According to HSEsol, the (10-10) surface of TiAl2 [P63/mmc] (4.4 Å film) (remark: doubtful: it includes the strain energy of another functional's geometry) has a surface energy σ of 1.74 J/m2.
According to r2SCAN+SOC, InGa2AlS6(001) [C2/c] (6.2 Å thin film) has a surface energy σ of 0.38 J/m2.
According to WC, a freestanding sheet of InVCGe has a DOS within ~0.4 eV of EF of 0.546 states/eV per atom.
At the LDA level, FeNiCu2(110) [P4mm] (3.5 Å thin film) shows a DOS within ~0.2 eV of EF of 0.873 states/eV per atom, a near-EF spin polarization of -66.78 % and a maximum atom-resolved spin moment of 2.930 Bohr magnetons.
According to PBEsol+DMFT, KMnSb(100) [P4/nmm] (11.4 Å thin film) (remark: not the ground state) has a largest long-lived d-shell local moment in the paramagnetic state of 3.870 Bohr magnetons and a max. d-shell μ_inst of 3.958 Bohr magnetons.
According to r2SCAN, Ti9Zn3CN2 [P-3m1] has a ΔEf of -0.86 eV per atom.
According to PBEsol, ZrTiWSi2 [Cmmm] has a ΔEf of -0.75 eV per atom.
According to r2SCAN, a neutral Si vacancy (V_Si) (site 3 of 4) in Ge5Si4C [Cm] (supercell of 30 atoms) has a DOS within ~0.4 eV of EF of 0.260 states/eV per atom.